DFT results

KYGeS4 [P21] was studied in r2SCAN+rVV10 and r2SCAN (remark: signs depend on the cell's orientation), where its piezoelectric stress coefficient (e34) equals -0.06 C/m² and its piezoelectric stress coefficient (e36) equals 0.03 C/m². Within DFT-r2SCAN, BeCu2Se4Si [I-42m, tetragonal] (remark: signs depend on the cell's orientation) is found to have a piezoelectric stress coefficient (e14) of -0.16 C/m² and a piezoelectric stress coefficient (e36) of -0.04 C/m². Within r2SCAN+rVV10 and r2SCAN, BaIn2Te4 [I422, tetragonal] (remark: signs depend on the cell's orientation) is found to have a piezoelectric stress coefficient (e14) of 0.12 C/m². Within DFT-r2SCAN, Ag2SiO3 [P212121] (remark: signs depend on the cell's orientation) is found to have a piezoelectric stress coefficient (e14) of 0.06 C/m², a piezoelectric stress coefficient (e25) of -0.06 C/m² and a piezoelectric stress coefficient (e36) of 0.40 C/m². Within r2SCAN+rVV10 and r2SCAN, ordered Bi2Te2.5S0.5 [Cm, monoclinic] (remark: signs depend on the cell's orientation) is found to have a piezoelectric stress coefficient (e11) of -0.31 C/m², a piezoelectric stress coefficient (e12) of -0.14 C/m², a piezoelectric stress coefficient (e13) of -0.10 C/m², a piezoelectric stress coefficient (e15) of 0.00 C/m², a piezoelectric stress coefficient (e24) of 0.27 C/m² and a piezoelectric stress coefficient (e26) of -0.34 C/m². Within DFT-r2SCAN, ordered Ga0.75Al0.25P [P-43m, cubic] (remark: signs depend on the cell's orientation) is found to have a piezoelectric stress coefficient (e14) of -0.10 C/m². lithium iodide (LiI) [P63mc, hexagonal] was studied in r2SCAN+rVV10 and r2SCAN (remark: signs depend on the cell's orientation), where its piezoelectric stress coefficient (e15) equals -0.09 C/m², its piezoelectric stress coefficient (e31) equals -0.11 C/m² and its piezoelectric stress coefficient (e33) equals 0.20 C/m². Within DFT-r2SCAN, CdCu2GeS3Te [Cm, monoclinic] (remark: signs depend on the cell's orientation) is found to have a piezoelectric stress coefficient (e31) of 0.06 C/m², a piezoelectric stress coefficient (e32) of -0.10 C/m², a piezoelectric stress coefficient (e33) of 0.12 C/m² and a piezoelectric stress coefficient (e35) of -0.02 C/m². Within r2SCAN+rVV10 and r2SCAN, ZnIn3AsTe4 [P1] (remark: signs depend on the cell's orientation) is found to have a piezoelectric stress coefficient (e11) of 0.00 C/m², a piezoelectric stress coefficient (e12) of -0.07 C/m², a piezoelectric stress coefficient (e13) of 0.09 C/m², a piezoelectric stress coefficient (e14) of 0.06 C/m², a piezoelectric stress coefficient (e15) of 0.03 C/m² and a piezoelectric stress coefficient (e16) of -0.02 C/m². Al2S5SeZn3 [R3, rhombohedral] was studied in DFT-r2SCAN (remark: signs depend on the cell's orientation), where its piezoelectric stress coefficient (e11) equals 0.01 C/m², its piezoelectric stress coefficient (e14) equals 0.02 C/m², its piezoelectric stress coefficient (e15) equals -0.13 C/m², its piezoelectric stress coefficient (e22) equals -0.01 C/m², its piezoelectric stress coefficient (e31) equals -0.09 C/m² and its piezoelectric stress coefficient (e33) equals 0.15 C/m². GeInO6Sb [P42nm, tetragonal] was studied in DFT-r2SCAN (remark: signs depend on the cell's orientation), where its piezoelectric stress coefficient (e15) equals 0.13 C/m², its piezoelectric stress coefficient (e31) equals 0.04 C/m² and its piezoelectric stress coefficient (e33) equals -0.04 C/m². Within DFT-r2SCAN, InAl3As4 [P-43m] (remark: signs depend on the cell's orientation) is found to have a piezoelectric stress coefficient (e14) of -0.06 C/m². Within DFT-r2SCAN, GaO5ScSr2 [Ima2, orthorhombic] (remark: signs depend on the cell's orientation) is found to have a piezoelectric stress coefficient (e15) of -0.43 C/m², a piezoelectric stress coefficient (e24) of -0.12 C/m², a piezoelectric stress coefficient (e31) of -0.91 C/m², a piezoelectric stress coefficient (e32) of -0.46 C/m² and a piezoelectric stress coefficient (e33) of 0.29 C/m². Within r2SCAN+U and HSE06, Bi2MnO6Y [P1, triclinic] (remark: signs depend on the cell's orientation) is found to have a piezoelectric stress coefficient (e31) of 0.28 C/m², a piezoelectric stress coefficient (e32) of 0.10 C/m², a piezoelectric stress coefficient (e33) of 0.98 C/m², a piezoelectric stress coefficient (e34) of 0.09 C/m², a piezoelectric stress coefficient (e35) of -0.44 C/m² and a piezoelectric stress coefficient (e36) of -0.21 C/m². S2TeZn3 [Cc, monoclinic] was studied in DFT-r2SCAN (remark: signs depend on the cell's orientation), where its piezoelectric stress coefficient (e11) equals 0.00 C/m², its piezoelectric stress coefficient (e12) equals -0.01 C/m², its piezoelectric stress coefficient (e13) equals -0.01 C/m², its piezoelectric stress coefficient (e15) equals 0.00 C/m², its piezoelectric stress coefficient (e24) equals 0.01 C/m² and its piezoelectric stress coefficient (e26) equals -0.02 C/m². Within DFT-r2SCAN, Sr4LaO(BO3)3 [Cm] (remark: signs depend on the cell's orientation) is found to have a piezoelectric stress coefficient (e11) of 0.04 C/m², a piezoelectric stress coefficient (e12) of 0.31 C/m², a piezoelectric stress coefficient (e13) of -0.17 C/m², a piezoelectric stress coefficient (e15) of 0.24 C/m², a piezoelectric stress coefficient (e24) of 0.27 C/m² and a piezoelectric stress coefficient (e26) of 0.42 C/m².